Calculated properties

hydroxylated monoclinic HfO2(-111), with 2.3 terminal OH and 2.3 bridging OH per nm², Fe atom (in C4FeO4; bonded to 4 C, and to O of the surface) of the adsorbed product of the step Fe(CO)5 → Fe(CO)4* + CO, coverage 0.76 per nm²; HSE06 ΔSCF on r²SCAN+rVV10 geometries (remark: not checked against measurements; the product may have lower forms; less sure, as electrons probably drifted into a level that the hole pulls down; less sure for a transition metal in a compound); Fe 2p3/2 XPS peak shift in binding energy, referenced to Fe with 5 bonded C neighbours in Fe(CO)5 vapour -1.46 eV
low-cristobalite SiO2 (101) facet terminated by single silanols at 4.9/nm², Fe atom (in CHFeO2; bonded to 2 O, and to 2 O of the surface) of the adsorbed product of the step O-Fe(C5H5)* + HCOOH → O-Fe(O2CH)* + CpH (earlier: FeCp2 binds at O-H and loses Cp as CpH), 0.61 nm⁻² coverage; HSE06 ΔSCF on r²SCAN+rVV10 geometries (remark: not checked against measurements; the product may have lower forms; less sure, as electrons probably drifted into a level that the hole pulls down; about the mean of a spin-split line; functionals disagree widely; less sure for a transition metal in a compound); core-level Fe 2p3/2 binding-energy shift (relative to Fe bonded to 10 C in gaseous FeCp2) 3.26 eV